Simulation summary

According to DD-PBE0 on HSE06 geometries, Mo on Sn's site in rutile SnO2 (P42/mnm) (charge 0, spin 1, about C2h symmetry) has a total net spin on molybdenum atoms of 1.62 electrons, a total net spin on oxygen atoms of 0.32 electrons and a total net spin on tin atoms of 0.06 electrons. According to HSE06, Mo on the Ti site in tetragonal STO (I4/mcm, tetragonal) (charge 0, spin 1, about C4h symmetry) (remark: some of the distortion may be the host's own) has a total net spin on molybdenum atoms of 1.32 electrons, a total net spin on oxygen atoms of 0.30 electrons, a total net spin on strontium atoms of 0.02 electrons and a total net spin on titanium atoms of 0.36 electrons.